Simulation summary

Task: estimate the r2SCAN+rVV10 result for calcium iodide (space group #12).
Answer: density 3.96 g/cc, decomposition energy ΔEd (compound minus competing phases) 39 meV/atom and E_coh per atom 3.52 eV atom⁻¹
Measurements on CaI2 (P-3m1) find a cohesive energy of 3.18 eV per atom (heats of formation). Measurements on CaI2 (hexagonal, P-3m1) find a density of 3.96 g/cm³.